DFT results

DFT-LDA run on NaLiY2Se4 (space group Cm), on the lattice of NaLiY2S4 finished: average electron effective mass = 0.37 m_0
r2SCAN meta-GGA run on cubic CaZrO3 (space group Pm-3m), on the lattice of SrZrO3 finished: average electron effective mass = 0.54 m_0
SCAN run on Al1 As1 Ga1 Sb1 (space group #156) finished: average electron effective mass = 0.18 m_0
GGA-PBE run on SiGeN2O (space group P21), +2% biaxial strain in the (100) plane finished: average electron effective mass = 0.42 m_0